Simulation summary

Th2CeRb3Se6 (space group C2/m, #12) / r2SCAN+rVV10 / sizes of spin moments (with spin-orbit coupling, Ce) 1.13 μB / net spin moment (with spin-orbit coupling) 1.72 μB per formula unit
Bi4Rh3Ba2 (space group Fmmm, #69) / r2SCAN+rVV10 / sizes of spin moments (with spin-orbit coupling, Rh) 0.24 μB / net spin moment (with spin-orbit coupling) 0.76 μB per formula unit